DFT results

With DFT (PBEsol), we obtain for TaWHf2C4 (space group C2/m) a calculated band gap of 0.00 eV.